First-principles data

With HSE06 + spin-orbit coupling, we obtain for positive charge carriers (holes) in tetragonal CuIn2PSe2 in I-4m2 a Seebeck coefficient at 900 K and a carrier concentration of 1e+18 cm⁻³ of 416 μV K⁻¹, a Seebeck coefficient at 900 K and a carrier concentration of 1e+19 cm⁻³ of 489 μV K⁻¹, a Seebeck coefficient at 900 K and a carrier concentration of 1e+20 cm⁻³ of 300 μV K⁻¹ and a Seebeck coefficient at 900 K and a carrier concentration of 1e+21 cm⁻³ of 136 μV K⁻¹. With r2SCAN + spin-orbit coupling, we obtain for conduction electrons in 33R-SiC a Seebeck coefficient at 900 K and a carrier concentration of 1e+18 cm⁻³ of -657 μV K⁻¹, a Seebeck coefficient at 900 K and a carrier concentration of 1e+19 cm⁻³ of -459 μV K⁻¹, a Seebeck coefficient at 900 K and a carrier concentration of 1e+20 cm⁻³ of -265 μV K⁻¹ and a Seebeck coefficient at 900 K and a carrier concentration of 1e+21 cm⁻³ of -96 μV K⁻¹. Calculations on positive charge carriers (holes) in monoclinic KSe3 in C2 with r2SCAN + spin-orbit coupling (remark: The undoped crystal's own electrons and holes change the coefficient by 10 μV/K or more up to 10¹⁸ per cm³ at 600 K and up to 10¹⁹ at 900 K, and the second set's often at heavier doping and lower temperature too. Those values, of which some even have their sign reversed, hang on the gap, and on giving electrons and holes the same relaxation time. r2SCAN usually makes a gap too narrow. HSE06 gives these bands a gap of 1.12 eV) yield a Seebeck coefficient at 900 K and a carrier concentration of 1e+18 cm⁻³ of -5 μV K⁻¹. With r2SCAN + spin-orbit coupling, we obtain for holes in BaAl2Si2 in Cmcm (remark: The undoped crystal's own electrons and holes change the coefficient by 10 μV/K or more up to 10²¹ per cm³ at 300 K, up to 10²¹ at 600 K and up to 10²¹ at 900 K, and the second set's often at heavier doping and lower temperature too. Those values, of which some even have their sign reversed, hang on the overlap, and on giving electrons and holes the same relaxation time. r2SCAN can close a real gap) a Seebeck coefficient at 900 K and a carrier concentration of 1e+18 cm⁻³ of -4 μV K⁻¹, a Seebeck coefficient at 900 K and a carrier concentration of 1e+19 cm⁻³ of -4 μV K⁻¹ and a Seebeck coefficient at 900 K and a carrier concentration of 1e+21 cm⁻³ of 12 μV K⁻¹. Calculations on holes in Hf2InC MAX phase in P63/mmc with r2SCAN + spin-orbit coupling (remark: The undoped crystal's own electrons and holes change the coefficient by 10 μV/K or more up to 10²¹ per cm³ at 300 K, up to 10²¹ at 600 K and up to 10²¹ at 900 K, and the second set's often at heavier doping and lower temperature too. Those values hang on the overlap, and on giving electrons and holes the same relaxation time. r2SCAN can close a real gap) yield a Seebeck coefficient at 900 K and a carrier concentration of 1e+20 cm⁻³ of 7 μV K⁻¹. With r2SCAN + spin-orbit coupling, we obtain for positive charge carriers (holes) in TiP-type HfAs (remark: The undoped crystal's own electrons and holes change the coefficient by 10 μV/K or more up to 10²¹ per cm³ at 300 K, up to 10²¹ at 600 K and up to 10²¹ at 900 K, and the second set's often at heavier doping and lower temperature too. Those values, of which some even have their sign reversed, hang on the overlap, and on giving electrons and holes the same relaxation time. r2SCAN can close a real gap. HSE06 gives these bands no gap) a Seebeck coefficient at 900 K and a carrier concentration of 1e+21 cm⁻³ of -4 μV K⁻¹. With r2SCAN + spin-orbit coupling, we obtain for conduction electrons in monoclinic AgSnAsTe3 in P21/m (remark: The undoped crystal's own electrons and holes change the coefficient by 10 μV/K or more up to 10¹⁹ per cm³ at 600 K and up to 10²⁰ at 900 K, and the second set's often at heavier doping and lower temperature too. Those values hang on the gap, and on giving electrons and holes the same relaxation time. r2SCAN usually makes a gap too narrow. HSE06 gives these bands a gap of 0.53 eV) a Seebeck coefficient at 900 K and a carrier concentration of 1e+18 cm⁻³ of -97 μV K⁻¹. Calculations on holes in Ca3Al2Ge2 in Immm with HSE06 + spin-orbit coupling yield a Seebeck coefficient at 900 K and a carrier concentration of 1e+20 cm⁻³ of -4 μV K⁻¹. With HSE06 + spin-orbit coupling, we obtain for positive charge carriers (holes) in cubic Ca6SnO8 in Fm-3m a Seebeck coefficient at 900 K and a carrier concentration of 1e+18 cm⁻³ of 888 μV K⁻¹, a Seebeck coefficient at 900 K and a carrier concentration of 1e+19 cm⁻³ of 690 μV K⁻¹, a Seebeck coefficient at 900 K and a carrier concentration of 1e+20 cm⁻³ of 492 μV K⁻¹ and a Seebeck coefficient at 900 K and a carrier concentration of 1e+21 cm⁻³ of 293 μV K⁻¹. Calculations on positive charge carriers (holes) in orthorhombic CaIrIn4 in Pmma with HSE06 + spin-orbit coupling yield a Seebeck coefficient at 900 K and a carrier concentration of 1e+18 cm⁻³ of 4 μV K⁻¹, a Seebeck coefficient at 900 K and a carrier concentration of 1e+19 cm⁻³ of 4 μV K⁻¹, a Seebeck coefficient at 900 K and a carrier concentration of 1e+20 cm⁻³ of 3 μV K⁻¹ and a Seebeck coefficient at 900 K and a carrier concentration of 1e+21 cm⁻³ of 0 μV K⁻¹. With HSE06 + spin-orbit coupling, we obtain for conduction electrons in hexagonal Al5C3N in P63/mmc a Seebeck coefficient at 900 K and a carrier concentration of 1e+18 cm⁻³ of -621 μV K⁻¹, a Seebeck coefficient at 900 K and a carrier concentration of 1e+19 cm⁻³ of -423 μV K⁻¹ and a Seebeck coefficient at 900 K and a carrier concentration of 1e+20 cm⁻³ of -232 μV K⁻¹. Calculations on positive charge carriers (holes) in orthorhombic Cu2CdSiSe2S2 in Fmm2 with HSE06 + spin-orbit coupling yield a Seebeck coefficient at 900 K and a carrier concentration of 1e+18 cm⁻³ of 789 μV K⁻¹, a Seebeck coefficient at 900 K and a carrier concentration of 1e+19 cm⁻³ of 591 μV K⁻¹, a Seebeck coefficient at 900 K and a carrier concentration of 1e+20 cm⁻³ of 395 μV K⁻¹ and a Seebeck coefficient at 900 K and a carrier concentration of 1e+21 cm⁻³ of 209 μV K⁻¹.